Simulation summary

Q: What does r²SCAN give for a Zn atom (bonded to 4 O; 3.84 Å from the defect) at an O vacancy (charge 0; the missing O was bonded to 1 Ga and 2 Zn; nearest metals Zn at 1.6 Å, Zn at 1.6 Å, Ga at 2.4 Å, Zn at 2.7 Å and Zn at 2.8 Å) in amorphous gallium zinc oxide with an atomic Ga:Zn ratio of 1:5 (remark: such values missed their lab check; a learned potential made the glass)?
A: The ⁶⁷Zn NQCC (C_Q) is 14.4 MHz and the quadrupolar asymmetry parameter ηQ is 0.20.

Q: What does HSE06 on r²SCAN geometries give for a Zn atom (bonded to 4 O; 3.80 Å from the defect) (the higher in coupling of 2 such) at an O vacancy holding one H (charge +1; as H on metal; the missing O was bonded to 2 In and 2 Zn; nearest metals Zn at 1.9 Å, In at 2.0 Å, Zn at 2.3 Å, In at 2.4 Å and Zn at 3.3 Å) in amorphous indium zinc oxide with an atomic In:Zn ratio of 1:2 (remark: such values missed their lab check; a learned potential made the glass)?
A: The ⁶⁷Zn NQCC (C_Q) is 29.8 MHz.

Q: What does LAK on r²SCAN geometries give for a Zn atom (bonded to 4 O at 1.96 to 2.06 Å) in amorphous indium zinc oxide with an atomic In:Zn ratio of 1:5 (undefected host, quenched structure no. 6) (remark: such values missed their lab check; a learned potential made the glass)?
A: The ⁶⁷Zn NQCC (C_Q) is 20.2 MHz.

Task: estimate the LAK on r²SCAN geometries result for a Zn atom (bonded to 4 O at 1.92 to 1.99 Å) in amorphous 1:3:6 indium-gallium-zinc oxide (undefected host, quenched structure no. 5) (remark: such values missed their lab check; a learned potential made the glass).
Answer: ⁶⁷Zn NQCC (C_Q) -18.6 MHz

Q: What does r²SCAN give for a Zn atom (bonded to 3 O and 1 H; to 4 O without the defect; 2.10 Å from the defect) at an O vacancy holding one H (charge +1; as H on metal; the missing O was bonded to 1 Ga and 3 Zn; nearest metals Ga at 1.9 Å, Zn at 2.1 Å, Zn at 2.7 Å, Ga at 2.8 Å and Zn at 3.1 Å) in amorphous gallium zinc oxide with an atomic Ga:Zn ratio of 1:1 (remark: such values missed their lab check; a learned potential made the glass)?
A: The ⁶⁷Zn NQCC (C_Q) is 49.0 MHz and the quadrupolar asymmetry parameter ηQ is 0.25.

Task: estimate the LAK on r²SCAN geometries result for a Zn atom (bonded to 4 O at 1.90 to 2.09 Å) in amorphous 1:1:4 indium-gallium-zinc oxide (undefected host, quenched structure no. 6) (remark: such values missed their lab check; a learned potential made the glass).
Answer: ⁶⁷Zn NQCC (C_Q) 41.5 MHz

Q: What does r²SCAN give for a Zn atom (bonded to 4 O; 2.45 Å from the defect) at interstitial H (charge +1; as a hydroxyl; nearest metals Zn at 2.4 Å, In at 2.7 Å, In at 2.7 Å, Zn at 2.9 Å and Zn at 3.0 Å) in amorphous 2:1:3 indium-gallium-zinc oxide (remark: such values missed their lab check; a learned potential made the glass)?
A: The ⁶⁷Zn NQCC (C_Q) is -22.8 MHz and the quadrupolar asymmetry parameter ηQ is 0.22.

Q: What does r²SCAN with semicore states give for a Zn atom (bonded to 4 O at 1.91 to 2.12 Å) in amorphous gallium zinc oxide with an atomic Ga:Zn ratio of 2:1 (undefected host, quenched structure no. 5) (remark: such values missed their lab check; a learned potential made the glass; the sign means little, as η is near 1)?
A: The ⁶⁷Zn NQCC (C_Q) is -16.5 MHz.

Q: What does r²SCAN give for a Zn atom (bonded to 4 O; 3.52 Å from the defect) at an O vacancy with one H 4.6 Å away (charge +1; as H on metal; the missing O was bonded to 1 In and 3 Zn; the metals nearest to the vacant site are Zn at 1.9 Å, Zn at 2.3 Å, In at 2.6 Å, Zn at 2.9 Å and Ga at 3.2 Å) in non-crystalline InGaZnO4 formed by cooling at 270 kelvin per picosecond (remark: such values missed their lab check; a learned potential made the glass; includes a lasting rearrangement of the glass)?
A: The ⁶⁷Zn NQCC (C_Q) is -9.1 MHz and the quadrupolar asymmetry parameter ηQ is 0.29.

Q: What does r²SCAN with semicore states give for a Zn atom (bonded to 5 O at 1.97 to 2.26 Å) in amorphous 5:1:3 indium-gallium-zinc oxide (undefected host, quenched structure no. 6) (remark: such values missed their lab check; a learned potential made the glass)?
A: The ⁶⁷Zn NQCC (C_Q) is 22.9 MHz.

Task: estimate the r²SCAN result for a Zn atom (bonded to 4 O; 3.56 Å from the defect) at an O vacancy holding two H (charge +2; as one H on metal and a hydroxyl; the missing O was bonded to 1 In, 1 Ga and 2 Zn; nearest metals Zn at 2.0 Å, Zn at 2.0 Å, In at 2.2 Å, Ga at 2.4 Å and Zn at 3.4 Å) in amorphous In-Ga-Zn oxide (In:Ga:Zn = 1:1:2) (remark: such values missed their lab check; a learned potential made the glass).
Answer: ⁶⁷Zn NQCC (C_Q) 14.3 MHz and quadrupolar asymmetry parameter ηQ 0.69

Q: What does HSE06 on r²SCAN geometries give for a Zn atom (bonded to 3 O and 1 H; to 3 O without the defect; 2.08 Å from the defect) at an O vacancy holding two H (charge 0; as two H on metals; the missing O was bonded to 4 Zn; nearest metals Zn at 1.9 Å, Zn at 1.9 Å, Zn at 1.9 Å, Zn at 2.2 Å and Ga at 3.5 Å) in amorphous In-Ga-Zn oxide (In:Ga:Zn = 5:1:6) (remark: such values missed their lab check; a learned potential made the glass)?
A: The ⁶⁷Zn NQCC (C_Q) is 47.2 MHz.

Q: What does LAK on r²SCAN geometries give for a Zn atom (bonded to 4 O at 1.90 to 2.08 Å) in amorphous gallium zinc oxide with an atomic Ga:Zn ratio of 1:2 (undefected host, quenched structure no. 7) (remark: such values missed their lab check; a learned potential made the glass; the sign means little, as η is near 1)?
A: The ⁶⁷Zn NQCC (C_Q) is -15.8 MHz.

Q: What does r²SCAN give for a Zn atom (bonded to 4 O; 3.42 Å from the defect) at interstitial H (charge -1; as a hydroxyl; nearest metals Zn at 2.4 Å, Zn at 2.7 Å, Zn at 2.7 Å, In at 2.8 Å and In at 2.9 Å) in amorphous In-Zn oxide (In:Zn = 1:3) (remark: such values missed their lab check; a learned potential made the glass; it may ionize in a larger cell; metals trap two of the electrons, and in HSE06 such forms are almost never as stable as charge +1; includes a lasting rearrangement of the glass)?
A: The ⁶⁷Zn NQCC (C_Q) is -18.9 MHz and the quadrupolar asymmetry parameter ηQ is 0.73.

Task: estimate the LAK on r²SCAN geometries result for a Zn atom (neighbours O at 1.88, 2.00 and 2.06 Å; H at 1.62 Å; nearest metal In at 3.02 Å; 1.62 Å from the defect) at an O vacancy holding one H (charge -1; as H on metal; the missing O was bonded to 3 In and 1 Zn; nearest metals In at 1.9 Å, Zn at 2.2 Å, In at 2.3 Å, In at 2.5 Å and Ga at 3.2 Å) in amorphous 4:1:1 indium-gallium-zinc oxide (remark: such values missed their lab check; a learned potential made the glass; it may ionize in a larger cell; metals trap two of the electrons, and in HSE06 such forms are almost never as stable as charge +1).
Answer: ⁶⁷Zn NQCC (C_Q) -21.1 MHz and quadrupolar asymmetry parameter ηQ 0.83